First-principles data

Rh2Si2Y [I4/mmm, No. 139] was studied in r2SCAN (remark: not checked against measurements), where its squared Drude plasma energy (along a) equals 13.7 eV² and its squared Drude plasma energy (along c) equals 28.4 eV².